Calculated properties

We ran optB86b-vdW on N2SeS2O2 [C2/c] (at 1 GPa) and found that its theoretical energy gap is 1.38 eV. When PoGa2Te4 [I4/m] is calculated with DD-RSH-CAM, the theoretical lowest direct bandgap is 1.875 eV. When GaMn3Hf2 [R-3m] (+1% biaxial strain in the (0001) plane) is calculated with PET-OMat-S (machine-learned potential), the V/N is 14.8 Å³/atom. When NbAlCa2O6 [I4/m] is calculated with r²SCAN, the lowest q = 0 optical phonon frequency ν_opt (minus sign if imaginary) is -99.26 1/cm. When Ti4PAsBiSb [P2/m] (+1.5% biaxial strain in the (001) plane) is calculated with MACE-MPA-0 (machine-learned potential), the total energy per atom referenced to zero strain is 3.247 meV per atom and the average in-plane stress (σxx + σyy)/2 (tensile > 0) is 1.788 GPa. We ran GGA-PBEsol on NiScLiGe [F-43m] and found that its lowest q = 0 optical phonon frequency ν_opt (minus sign if imaginary) is 181.2 1/cm and its birefringence (ne − no) is 0.000. When dimanganese phosphide (Mn2P) [I4/mcm] (+2.4% shear strain between [001] and [110]) is calculated with GGA-PBEsol (remark: without LO-TO splitting), the highest-frequency Γ mode without LO–TO splitting is 514 1/cm. We ran HSE06 on MgCaSrAsP [Cmc21] and found that its average electron effective mass is 0.34 m₀. When ordered Ge0.375Sn0.625 [R3m] is calculated with HSE06, the theoretical energy gap is 0.00 eV. When Co3Fe2Mn [P4/mmm] (-2.4% biaxial strain in the (110) plane) is calculated with r²SCAN, the density of electronic states g(E) within roughly 0.2 eV on either side of the Fermi level is 0.174 states/eV per atom, the spin polarisation near the Fermi level is 64.76 %, the largest local spin magnetic moment μ_spin is 3.314 Bohr magnetons, the total energy per atom referenced to zero strain is 19.77 meV per atom and the average in-plane stress (σxx + σyy)/2 (tensile > 0) is -12.08 GPa. When Ni3S [Cmcm] (+3% biaxial strain in the (001) plane) is calculated with r2SCAN+rVV10, the density of electronic states g(E) within roughly 0.2 eV on either side of the Fermi level is 0.976 states/eV per atom, the total energy per atom referenced to zero strain is 12.77 meV per atom and the average in-plane stress (σxx + σyy)/2 (tensile > 0) is 5.762 GPa. When alpha-ZrSi [Pnma] is calculated with WC, the density of electronic states g(E) within roughly 0.2 eV on either side of the Fermi level is 0.266 states/eV per atom. We ran PET-MAD-S 1.6 (machine-learned potential) on Ta2TiAlN2 [P4/nmm] and found that its ΔHf is -0.77 eV per atom. We ran SevenNet-0+D3(BJ) (machine-learned potential) on CdNaRbTe2 [I-4m2] and found that its lowest q = 0 optical phonon frequency ν_opt (minus sign if imaginary) is 46.25 1/cm. We ran GGA-PBEsol on ε-Ag3Sn [Pmmn] (-1.5% uniaxial strain along [010]) and found that its total energy per atom referenced to zero strain is 1.190 meV per atom and its uniaxial stress σ (positive in tension) is -1.482 GPa. When ZnMg4S4Se [R3m] is calculated with MACE-MPA-0 (machine-learned potential), the ΔHf is -1.27 eV per atom. When Al7Cu [P4/mmm] is calculated with r²SCAN (remark: doubtful), the density of electronic states g(E) within roughly 0.2 eV on either side of the Fermi level is 0.335 states/eV per atom. When MgSiS3 [R-3] is calculated with PET-OMat-S+D3(BJ) (machine-learned potential), the ΔHf is -0.98 eV per atom. We ran WC on Ag2SrSe2 [P-3m1] and found that its average electron effective mass is 0.07 m₀. When PtPdH6 [R-3] (+0.8% biaxial strain in the (10-10) plane) is calculated with GGA-PBEsol, the density of electronic states g(E) within roughly 0.2 eV on either side of the Fermi level is 0.134 states/eV per atom, the total energy per atom referenced to zero strain is 0.079 meV per atom and the average in-plane stress (σxx + σyy)/2 (tensile > 0) is 0.422 GPa. When Nb2Ta2CN [Pm] is calculated with GGA-PBEsol, the density of electronic states g(E) within roughly 0.2 eV on either side of the Fermi level is 0.391 states/eV per atom, the Voigt–Reuss–Hill shear modulus is 134.8 GPa, the Young's modulus (Voigt–Reuss–Hill average) is 345.3 GPa, the direction-averaged Drude plasma frequency is 5.023 eV, the direction-averaged ρλ is 11.73 10⁻¹⁶ Ω m² and the ν_VRH is 0.280. We ran PET-MAD-S 1.6 (machine-learned potential) on Pb2BiInS5 [Cmc21] (remark: doubtful: it relaxed to a cell whose proportions differ from the given one's by over 8%) and found that its Voigt–Reuss–Hill shear modulus is 12.63 GPa, its Young's modulus (Voigt–Reuss–Hill average) is 32.66 GPa, its ν_VRH is 0.293, its longitudinal sound speed in the polycrystalline material is 2.594 km/s, its isotropic aggregate VS is 1.403 km/s and its Debye temperature from elastic constants is 157.7 K. We ran GGA-PBEsol on Cu2Ni3W [P4/mmm] (on the lattice of WNi3Zn2) and found that its room-temperature resistivity is 14.8 micro-ohm cm. We ran vdW-DF-cx on AlLiSi2O6 [C222] (remark: doubtful: it includes the strain energy of another functional's geometry) and found that its ΔHf is -2.83 eV per atom. In experiments on AlLiSi2O6 (α-spodumene, C2/c), the formation enthalpy is -729.2 kcal/mol, or -3.162 eV/atom (298 K).